| Compound | Symmetry | Case | Functional | Remark | Result |
|---|---|---|---|---|---|
| ZnSbP | R3m | in the unit cell of HgSbP | DFT-PBEsol | - | elastic constant C44 2.39 GPa |
| Y4CGa2 | I4/mmm | - | SevenNet-0 (machine-learned potential) | doubtful: it relaxed to a cell whose proportions differ from the given one's by over 8% | elastic constant C44 1.87 GPa; Poisson's ratio (Hill average) 0.408; longitudinal speed of sound in a polycrystal 3.947 km/s; transverse speed of sound in a polycrystal 1.557 km/s; elastic Debye temperature 179.5 K |